Calculated properties

Compound; Symmetry; Case; Functional; Remark; Result
tetragonal YbFCl; P4/nmm; at p = 12 GPa; HSE06; doubtful: two programs disagree under PBEsol; volume 14.1 A^3/atom
cubic lead hafnate; -; -; LDA (VWN); doubtful; directionally averaged hole effective mass (harmonic mean) 0.467 m0
Ta5Sb; P-62m; -; HSE06; doubtful: it includes the strain energy of another functional's geometry; enthalpy of formation 0.14 eV/atom
hexagonal V₂ScB₆; P6/mmm; 42% unlike-species pairs, P6/mmm ordering; PBEsol; -; volume 8.3 A^3/atom